Computed values

compound & functional & remark & result \\
\hline
the gas-phase protolysis Rh(CH2CHCHCH2)Cp + PH3 → Rh(CH2CHCHCH2)(PH2) + CpH & PW6B95-D3(BJ)//ωB97X-D3(BJ) & the same calculation in ωB97M-V missed its lab check on activation energies; the saddle lies below the separated products & enthalpy barrier at 298 K with respect to the free reactants on the singlet potential energy surface 125.2 kJ/mol \\
the gas-phase protolysis NbCl4F + HF → NbCl3F2 + HCl & ωB97M-V//ωB97X-D3(BJ) & this method missed its lab check on activation energies & enthalpy barrier at 298 K with respect to the free reactants on the singlet potential energy surface -2.7 kJ/mol \\
the gas-phase protolysis SiF4 + HN(CH3)2 → SiF3N(CH3)2 + HF & ωB97M-V//ωB97X-D3(BJ) & this method missed its lab check on activation energies & enthalpy barrier at 298 K with respect to the free reactants on the singlet potential energy surface 80.2 kJ/mol \\
gas-phase protonolysis Ta(N(CH₃)₂)5 + H₂O₂ → Ta(N(CH₃)₂)4(OOH) + HN(CH₃)₂ & ωB97M-V//ωB97X-D3(BJ) & this method missed its lab check on activation energies; part of the path wasn't followed, so the barrier may be higher & enthalpy barrier at 298 K with respect to the free reactants on the singlet potential energy surface -40.5 kJ/mol \\
gas-phase abstraction pathway from SiCl(CH₃)₃ + GeH₃ to Si(CH₃)₃ + GeH₃Cl & PBE0-D3(BJ)//ωB97X-D3(BJ) & the same calculation in ωB97M-V missed its lab check on activation energies & ΔH‡ (298 K, doublet path, vs. separated reactants) 97.7 kJ/mol \\
Ta(CH₃)₃Cl₂ + CH₃OH → Ta(CH₃O)(CH₃)₂Cl₂ + CH₄ (gas-phase protonolysis) & CCSD(T)//ωB97X-D3(BJ) & the same calculation in ωB97M-V missed its lab check on activation energies; its basis overbinds saddles with such heavy atoms, so the barrier is probably too low & enthalpy barrier at 298 K with respect to the free reactants on the singlet potential energy surface 20.9 kJ/mol \\
the gas-phase protolysis SiH2I2 + (CH3)2NNH2 → SiHI2NHN(CH3)2 + H2 & PW6B95-D3(BJ)//ωB97X-D3(BJ) & the same calculation in ωB97M-V missed its lab check on activation energies & enthalpy barrier at 298 K with respect to the free reactants on the singlet potential energy surface 133.3 kJ/mol \\
gas-phase conversion of VOCl₃ to VO(SiCl₃)Cl₂ via silylation by SiHCl₃ with release of HCl & PW6B95-D3(BJ)//ωB97X-D3(BJ) & not checked against measurements & enthalpy barrier at 298 K with respect to the free reactants on the singlet potential energy surface 162.9 kJ/mol \\
VOCl₃ + H₂O₂ → VO(OOH)Cl₂ + HCl (gas-phase protonolysis) & CCSD(T)//ωB97X-D3(BJ) & the same calculation in ωB97M-V missed its lab check on activation energies; its basis overbinds saddles with such heavy atoms, so the barrier is probably too low & enthalpy barrier at 298 K with respect to the free reactants on the singlet potential energy surface 44.5 kJ/mol \\
the gas-phase ligand exchange NbH2F3 + AlH3 → NbH3F2 + AlH2F & r2SCAN-D4//ωB97X-D3(BJ) & not checked against measurements; the saddle lies below the separated products & enthalpy barrier at 298 K with respect to the free reactants on the singlet potential energy surface -108.1 kJ/mol \\
the gas-phase protolysis WO2Cl2 + PH3 → WO2(PH2)Cl + HCl & PBE0-D3(BJ)//ωB97X-D3(BJ) & the same calculation in ωB97M-V missed its lab check on activation energies & enthalpy barrier at 298 K with respect to the free reactants on the singlet potential energy surface 99.2 kJ/mol \\
oxidative addition IrCl(CO)₃(g) + CH₄(g) → IrH(CH₃)Cl(CO)₃(g) & PW6B95-D3(BJ)//ωB97X-D3(BJ) & the same calculation in ωB97M-V missed its lab check on activation energies & enthalpy barrier at 298 K with respect to the free reactants on the singlet potential energy surface 155.7 kJ/mol \\